tetragonal Ca3HfSnO7 (I4mm)
functional: DFT (PBEsol)
heat of formation: -2.83 eV atom⁻¹